Simulation summary

DFT (PBEsol) run on Hf6NiSb2 in P-62m, lattice parameters set to Hf6NiGa2 values (remark: without LO-TO splitting) finished: top optical phonon = 247 cm-1
r2SCAN meta-GGA run on GeSi5C5Sn in P3m1 finished: lattice constant a = 3.243 Å, lattice constant c = 16.61 Å, density = 4.302 g/cm³, mean distance to the nearest neighbour = 1.941 Å, shortest distance from C to its first shell of neighbours = 1.833 Å, longest distance from C to its first shell of neighbours = 2.199 Å